First-principles data

* CdSiN$_{2}$ [R$\bar{3}$m]: RPA@r2SCAN ΔE$_{f}$ 0.43 eV atom⁻¹
* GeSn$_{2}$Se$_{6}$ [C2/m]: vdW-DF-cx ΔE$_{f}$ -0.30 eV atom⁻¹
* NaAg$_{2}$YCl$_{6}$ [R$\bar{3}$]: r2SCAN+SOC ΔE$_{f}$ -1.73 eV atom⁻¹
* MnCo$_{5}$P [P4/mmm]: DFT (r2SCAN) (remark: doubtful) ΔE$_{f}$ -0.02 eV atom⁻¹
* Zr$_{4}$Ge$_{2}$CN [P$\bar{3}$m1]: DFT (r2SCAN) ΔE$_{f}$ -1.11 eV atom⁻¹
* TaNbWSi6 [Fmm2]: rSCAN ΔE$_{f}$ -0.36 eV atom⁻¹
* LaPtGa$_{3}$ [I4mm]: r2SCAN+SOC ΔE$_{f}$ -0.91 eV atom⁻¹
* BaIrRhB$_{2}$ [I$\bar{4}$m2]: DFT (LDA) ΔE$_{f}$ -0.56 eV atom⁻¹
* YPt$_{3}$B [P4mm]: PET-OMAD-S (machine-learned potential) ΔE$_{f}$ -0.92 eV atom⁻¹
* In$_{7}$As$_{2}$Sb$_{5}$ [R3m]: WC (remark: doubtful: it includes the strain energy of another functional's geometry) ΔE$_{f}$ -0.09 eV atom⁻¹
* Cu$_{3}$ScIn$_{2}$O$_{6}$ [C2/m]: DFT (r2SCAN) ΔE$_{f}$ -1.76 eV atom⁻¹
* BaPtCu [P$\bar{6}$m2]: hybrid DFT (HSE06) (remark: doubtful: it includes the strain energy of another functional's geometry) ΔE$_{f}$ -0.49 eV atom⁻¹
* chalcopyrite-type ZnSiP$_{2}$: hybrid DFT (HSE06) ΔE$_{f}$ -0.39 eV atom⁻¹ [experiment: formation enthalpy -123.9 kJ/mol]
* KB2TaO6 [R-3]: r2SCAN+D3(BJ) (remark: doubtful: it includes the strain energy of another functional's geometry) ΔE$_{f}$ -2.78 eV atom⁻¹
* MnRu$_{2}$Al [R$\bar{3}$m]: PET-OMat-S (machine-learned potential) ΔE$_{f}$ -0.40 eV atom⁻¹
* MgHg2ZnSe4 [P-42m]: PET-OMat-S (machine-learned potential) ΔE$_{f}$ -0.57 eV atom⁻¹